DFT results

At the vdW-DF-cx level, ordered GaTe0.25Se0.75 (P3m1) (uniaxial strain ε = +1.2% along [11-20]) shows a hole mass (harmonic mean over directions) of 0.136 m_e, an energy relative to the unstrained cell of 1.141 meV/atom and a uniaxial stress, positive in tension of 0.804 GPa.
At the vdW-DF-cx level, SbB2N3 (Fmm2) (on the lattice of AlB2N3) shows a calculated band gap of 0.00 eV.